First-principles data

tetragonal Cd2Hg2ZnSe5 (space group I-4m2) / N12 / ΔHf: -0.40 eV atom⁻¹
tetragonal Hf2RuNiBi2 (space group I-42d) / LC-ωPBE / bulk modulus B0: 161 GPa